First-principles data

r2SCAN+rVV10 run on α-Al2O3 (0001), clean surface, ligand transfer O* + NbCl5 → O-NbCl4* + Cl*, which hands Cl to a top Al atom (originally bonded to 3 O), 1.37 nm² cell finished: qTS(O) of the reacting atom (Bader) = -1.59 e, qTS(Al) of the reacting atom (Bader) = 2.56 e, qTS(Nb) of the reacting atom (Bader) = 2.55 e, qTS(Cl) of the reacting atom (Bader) = -0.76 e
RPBE run on TiN (titanium nitride) (Fm-3m), under a constant hydrostatic tension of 2 GPa, in tension along [100], other stresses relaxed, stress and strain counted from the hydrostatic state finished: tensile Cauchy stress σ at a strain of 1% = 4.58 GPa, tensile Cauchy stress σ at a strain of 2.5% = 10.4 GPa, tensile Cauchy stress σ at a strain of 5% = 17.8 GPa, tensile Cauchy stress σ at a strain of 7.5% = 23.0 GPa
r2SCAN run on an O vacancy holding two H in amorphous Ga-Zn oxide (Ga:Zn = 1:5), Fermi level at the conduction band minimum, against ½O2 and ½H2 (remark: a learned potential made the glass; not checked against measurements) finished: standard deviation of the site-dependent formation energy for the charge state q = +2 = 0.33 eV, standard deviation of the site-dependent formation energy for the charge state q = 0 = 0.57 eV
r2SCAN run on Rh (Fm-3m), Br migration by the interstitial mechanism, at the highest saddle for diffusion in three dimensions, Br next to 6 Rh, host Rh displaced off the lattice sites finished: shortest Br-Rh interatomic distance = 2.15 Å, Br–vacancy distance (vacancy on the nearest ideal Rh site) = 1.25 Å, Br jump distance = 1.64 Å
HSE06 ΔSCF on r2SCAN geometries run on amorphous In-Zn oxide (In:Zn = 1:3), O atom (neighbours Zn at 2.02 Å (which has 4 O), Zn at 2.04 Å (4 O), In at 2.13 Å (5 O), In at 2.57 Å (6 O), In at 2.62 Å (5 O); 1.77 Å from the defect) at an O vacancy (charge +2; the missing O was bonded to 3 In and 1 Zn; nearest metals In at 2.0 Å, In at 2.2 Å, In at 2.6 Å, Zn at 2.8 Å and Zn at 2.9 Å) (remark: not checked against measurements; a learned potential made the glass; includes a lasting rearrangement of the glass; without the cell's charged background, about 0.2 eV higher per unit of positive charge) finished: XPS chemical shift ΔEb of the O 1s level relative to its mean in the defect-free film = -0.02 eV
RPBE run on lone Mo adatom on an Ni-doped Mo(110) surface (1/4 of top-layer sites substituted) (remark: not checked against measurements; the added element's arrangement is assumed) finished: adatom migration barrier for hopping in the most favourable direction = 0.871 eV, activation energy for adatom exchange with a surface atom = 1.149 eV
PBEsol ΔSCF on r2SCAN+rVV10 geometries run on amorphous SiO2 after drying, with 1.4 free OH/nm² and exposed, strained Si centers, surface Si atom (bonded to 3 O, and to O of the adsorbate; 1.3 Å below the adsorbate-free surface's top heavy atom) beside reacted CO2 (inserted into a surface Si-O bond), coverage 0.69 per nm² (remark: its lab check passed, but had no case like this; one small patch, and a learned potential made the glass; the surface is metastable, as it has a lower form; other products may be lower) finished: Si 2p3/2 binding energy (referenced to the vacuum level of the adsorbate-free surface, calibrated to one measured line) = 108.50 eV, EB(Si 2p3/2) − EB(substrate Si 2p3/2) = -0.07 eV
transition-state theory on rev-vdW-DF2//r2SCAN+rVV10 run on clean Cu(111), reaction [C4H9S]* + MoCl5 → Cl* + [C4H9S]MoCl4 at a full inhibitor layer of butanethiol (bound by BuSH → C4H9S* + ½ H2; 6.1 per nm²), less one molecule per cell,, 1.48 nm² cell, gas at 10 Pa (remark: not checked against measurements; each molecule is taken to wait as the bound ion; from a constrained structure, not a true saddle; the top may be a constrained point on the way into the layer; with estimated vibrations) finished: log10 of the reactive sticking probability at 400 °C = -0.6
HSE06 on r2SCAN geometries run on amorphous InGaZnO4 with a low mass density of 4.75 g cm⁻³, O atom (bonded to 1 In, 1 Ga and 1 Zn; 3.67 Å from the defect) at interstitial H (charge +1; as a hydroxyl; nearest metals Zn at 2.4 Å, In at 2.5 Å, Zn at 2.6 Å, Ga at 3.3 Å and Ga at 3.7 Å) (remark: such values missed their lab check; a learned potential made the glass) finished: ¹⁷O quadrupole coupling constant (C_Q) = 5.52 MHz
HSE06 (partly with r2SCAN force constants) + T-matrix and Boltzmann transport run on rutile tin dioxide, Ni_{Sn} defect, neutral, 1e20 defects/cm³, 300 K, relaxation-time approximation (remark: the same calculation in r2SCAN missed its lab check) finished: upper cutoff frequency for 50% of the cumulative phonon thermal conductivity = 2.7 THz, phonon MFP at 50% thermal conductivity accumulation = 91 nm
LC-ωPBE-D3(BJ)/SMD//B3LYP-D4 run on aqueous cleavage of the Ge-O bond of Ge(OH)3-OSiH3 (a cluster model of SiGe's oxide) by HF2⁻ with NH4⁺, 3 further explicit waters, etchant at 1 mol/L, its parts already together, associative path (remark: this method missed its lab check; the vibrations don't confirm a saddle) finished: Gibbs energy of activation at 25 °C taken as the largest increase from the reactants or any preceding minimum = 33.7 kJ/mol, log10 k (Eyring, per bond, k in s⁻¹, 25 °C, 1 M preassociated etchant) = 6.9
PBE0-D3(BJ) on r2SCAN+rVV10 geometries run on phosphosilicate glass with one P to eight Si (modelled as Si32P4O74), reaction Si-O + HBr → Si-Br + H-O of one molecule with one Si-O bond, lowest found in a search over such bonds (remark: the same calculation in r2SCAN+rVV10 missed its lab check on reaction energies; the glass is a bond-switching model) finished: reaction energy relative to the gas-phase molecule and the pristine glass (negative = exothermic) = -0.22 eV